Tl5V3Cl12 (P-62m)
functional: r2SCAN+U+rVV10
remark: metallic, and in good metals electrons carry most of the heat
Pugh's ductility index (B/G): 2.87
compressional wave velocity: 2.91 km/s
sound velocity vT (shear mode): 1.42 km/s
Debye sound velocity vD: 1.59 km/s
Debye temperature TD: 159 K
minimum phonon thermal conductivity: 0.36 W/m-K

B4 Nb3 W1 (Pm)
functional: r²SCAN
rigidity modulus: 211 GPa
elastic modulus: 510 GPa
Poisson ratio (ν): 0.21
density ρ: 9.44 g/cm^3
bulk modulus B: 293 GPa
elastic anisotropy index Aᵁ: 0.08

In1 Se3 Y1 (R3m)
functional: r2SCAN+rVV10
number of 4d electrons per yttrium atom in filled states: 1.8
number of 5s electrons per indium atom in filled states: 1.0
occupied In 5s band centre relative to the VBM: -6.20 eV
number of 5p electrons per indium atom in filled states: 1.5
number of 4p electrons per selenium atom in filled states: 4.6
occupied Se 4p band centre relative to the VBM: -1.94 eV

Fr4 S4 V1 (P4₂/nmc)
functional: r2SCAN+rVV10
saturation magnetisation μ_0M_s: 0.035 T

Mo1 Nb4 Ta3 (P4/mmm)
functional: r²SCAN
stiffness matrix element C11: 287 GPa
stiffness matrix element C12: 151 GPa
stiffness matrix element C13: 150 GPa
stiffness matrix element C33: 276 GPa
stiffness matrix element C44: 38.4 GPa
stiffness matrix element C66: 38.3 GPa

In3 Sr1 (Cmcm)
functional: r²SCAN
DOS at EF: 0.34 per eV per atom

ordered PtSe₀.₅S₁.₅ (C2/m)
functional: r2SCAN+rVV10
effective mass of electrons: 0.62 m₀

Ca1 Pt2 Si1 (P6₂22)
functional: r²SCAN
average volume of calcium atoms by Bader partitioning: 13.7 Å3
average volume of platinum atoms by Bader partitioning: 25.9 Å3
average volume of silicon atoms by Bader partitioning: 11.5 Å3